compound	system	theory	remark	²H quadrupolar coupling constant (C_Q) [MHz]	quadrupolar asymmetry
amorphous InGaZnO4 generated with a cooling rate of 3 K/ps	H atom (neighbours Ga at 1.72 Å (which has 5 O), Zn at 1.78 Å (4 O); nearest O at 2.40 and 2.54 Å) at interstitial H (charge -1; as H on metal; nearest metals Ga at 1.7 Å, Zn at 1.8 Å, Ga at 2.5 Å, In at 2.9 Å and In at 3.2 Å)	HSE06 on r2SCAN geometries	such values missed their lab check, which had only other elements; a learned potential made the glass; usually not the lowest form at this charge	0.074	0.10